Simulation summary

Crystal	Symmetry	System	Functional	Result
Ti₄HfN₅	R3̄m	(0001) biaxial strain, ε = -2%	PET-OMAD-S (machine-learned potential)	E_strained − E_unstrained 10.86 meV per atom; avg. in-plane stress (+ = tension) -9.272 GPa
ScSbSeTe₂	-	free-standing 2D crystal, +1.2% in-plane biaxial strain	PBEsol	E_strained − E_unstrained 1.835 meV per atom; mean normal membrane stress (tension positive) 0.955 N/m
MoWS₂Se₂	P6̄m2	(0001) biaxial strain, ε = +1.2%	MACE-MPA-0+D3(BJ) (machine-learned potential)	E_strained − E_unstrained 4.727 meV per atom; avg. in-plane stress (+ = tension) 3.188 GPa
BaSrTi2O6	Fm-3m	+1.6% uniaxial strain along [001], other dimensions held	rigid-ion Morse (force field)	E_strained − E_unstrained 2.254 meV per atom; uniaxial tensile stress (negative in compression) 3.529 GPa
Sr7CaTi8O24	Pm-3m	-0.5% biaxial strain in the (111) plane	PET-OMat-S (machine-learned potential)	E_strained − E_unstrained 0.652 meV per atom; avg. in-plane stress (+ = tension) -1.740 GPa
TiHfN₂	Pmmn	(001) biaxial strain, ε = +1.5%	PET-OMAD-S (machine-learned potential)	E_strained − E_unstrained 7.635 meV per atom; avg. in-plane stress (+ = tension) 7.501 GPa
LiOH	P4/nmm	-2.4% [110] uniaxial strain	r²SCAN+D3(BJ)	E_strained − E_unstrained 1.276 meV per atom; uniaxial tensile stress (negative in compression) -2.041 GPa
cubic BaZrO3	Pm-3m	+0.8% uniaxial strain along [111]	rigid-ion Morse (force field)	E_strained − E_unstrained 0.632 meV per atom; uniaxial tensile stress (negative in compression) 1.714 GPa
4H-Ge	-	(0001) biaxial strain, ε = +3%	GFN1-xTB (tight binding)	E_strained − E_unstrained 17.12 meV per atom; avg. in-plane stress (+ = tension) 3.429 GPa
Ti₂ZrPb₃O₉	Cmm2	+2.4% [010] uniaxial strain	PBE	E_strained − E_unstrained 3.109 meV per atom; uniaxial tensile stress (negative in compression) 2.997 GPa
BiRu₃Hf₃As₂	P3	(0001) in-plane biaxial strain of +4.5%, no out-of-plane cell relaxation	MACE-MPA-0 (machine-learned potential)	E_strained − E_unstrained 67.80 meV per atom; avg. in-plane stress (+ = tension) 11.05 GPa
Ga₃PAs₂	Cm	-1% [010] uniaxial strain	PBE	E_strained − E_unstrained 0.818 meV per atom; uniaxial tensile stress (negative in compression) -1.159 GPa
ZrSiS	P4/nmm	(110) biaxial strain, ε = -0.8%	r2SCAN	E_strained − E_unstrained 2.077 meV per atom; avg. in-plane stress (+ = tension) -2.500 GPa
TaSc₃O₇	C222₁	(010) biaxial strain, ε = +1.6%	MACE-MPA-0+D3(BJ) (machine-learned potential)	E_strained − E_unstrained 6.427 meV per atom; avg. in-plane stress (+ = tension) 5.350 GPa
Sn₂CSiO₈	C2	(100) biaxial strain, ε = +3%	PBE	E_strained − E_unstrained 2.860 meV per atom; avg. in-plane stress (+ = tension) 1.300 GPa
Mo₂WAl	P2/m	(100) biaxial strain, ε = -1.6%	PET-OMat-S (machine-learned potential)	E_strained − E_unstrained 9.884 meV per atom; avg. in-plane stress (+ = tension) -6.478 GPa
CsAuAgCl3	Ama2	+3.6% biaxial strain in the (001) plane	MACE-MPA-0 (machine-learned potential)	E_strained − E_unstrained 4.148 meV per atom; avg. in-plane stress (+ = tension) 0.480 GPa
Li2NbOsO6	R3	-1.6% biaxial strain in the (0001) plane	SevenNet-0 (machine-learned potential)	E_strained − E_unstrained 2.869 meV per atom; avg. in-plane stress (+ = tension) -2.705 GPa
Sr2Hf2SiCl5	Immm	+1% biaxial strain in the (010) plane, other dimensions held	MACE-MPA-0 (machine-learned potential)	E_strained − E_unstrained 1.508 meV per atom; avg. in-plane stress (+ = tension) 0.958 GPa
SnC	P6₃mc	-2.4% [11̄00] uniaxial strain	PET-MAD-S 1.6 (machine-learned potential)	E_strained − E_unstrained 6.580 meV per atom; uniaxial tensile stress (negative in compression) -5.441 GPa
Bi2Sb2S3Te3	R3m	+2% biaxial strain in the (001) plane	SevenNet-0+D3(BJ) (machine-learned potential)	E_strained − E_unstrained 4.142 meV per atom; avg. in-plane stress (+ = tension) 1.157 GPa
R8 Si	-	+0.5% [0001] uniaxial strain	Stillinger-Weber (force field)	E_strained − E_unstrained 0.083 meV per atom; uniaxial tensile stress (negative in compression) 0.264 GPa
anatase TiO₂	-	+2% [001] uniaxial strain, lateral dimensions fixed	LDA	E_strained − E_unstrained 2.391 meV per atom; uniaxial tensile stress (negative in compression) 3.946 GPa
AlFeBi₂O₆	R3̄	(0001) in-plane biaxial strain of +2%, no out-of-plane cell relaxation	SevenNet-l3i5 (machine-learned potential)	E_strained − E_unstrained 8.530 meV per atom; avg. in-plane stress (+ = tension) 5.551 GPa